tetragonal GaSb₄P₂As₃ (#119) was studied in DFT-PBEsol (remark: without LO-TO splitting), where its highest optical phonon frequency at Γ equals 332 cm⁻¹.

Within DFT-PBEsol, NaAgYInI6 (R3) (+1% biaxial strain in the (0001) plane) (remark: without LO-TO splitting) is found to have a highest optical phonon frequency at Γ of 157 cm⁻¹.

LaCu2GaGe (I4mm) was studied in PET-OMAD-S (machine-learned potential) (remark: without LO-TO splitting), where its highest optical phonon frequency at Γ equals 204 cm⁻¹.

Within hybrid DFT (HSE06), rhombohedral Ba₂OsBiO₆ (#148) (uniaxial strain ∥ [11̄00]: +0.75%) (remark: not the ground state; without LO-TO splitting) is found to have a highest optical phonon frequency at Γ of 753 cm⁻¹.

LaYPt2 (Amm2) (-0.8% biaxial strain in the (001) plane) was studied in hybrid DFT (HSE06) (remark: without LO-TO splitting), where its highest optical phonon frequency at Γ equals 152 cm⁻¹.

Within CAM-B3LYP, rhombohedral La₂ScInO₆ (#148) (remark: without LO-TO splitting) is found to have a highest optical phonon frequency at Γ of 689 cm⁻¹.

c-Zr₃N₄ (#220) was studied in DFT (r2SCAN) (remark: without LO-TO splitting), where its highest optical phonon frequency at Γ equals 676 cm⁻¹.

orthorhombic Ba₃SrHf₄O₁₂ (#38) (biaxially strained by +3.6% in the (001) plane, cell otherwise fixed) was studied in DFT-PBEsol (remark: without LO-TO splitting), where its highest optical phonon frequency at Γ equals 751 cm⁻¹.

Within DFT-PBEsol, tetragonal NaAlO₂ (#122) (fixed NaGaO₂ cell) (remark: without LO-TO splitting) is found to have a highest optical phonon frequency at Γ of 763 cm⁻¹.

trigonal NiCuSb₂ (#164) was studied in CHGNet 0.3.0 (machine-learned potential) (remark: without LO-TO splitting), where its highest optical phonon frequency at Γ equals 171 cm⁻¹.

Within PET-OMat-S (machine-learned potential), tetragonal Hf₂WPd (#123) (uniaxial strain ∥ [110]: +4.5%) (remark: without LO-TO splitting) is found to have a highest optical phonon frequency at Γ of 171 cm⁻¹.

Within DFT-PBEsol, AuInSTe (I212121) (on the lattice of AgInSTe) (remark: without LO-TO splitting) is found to have a highest optical phonon frequency at Γ of 266 cm⁻¹.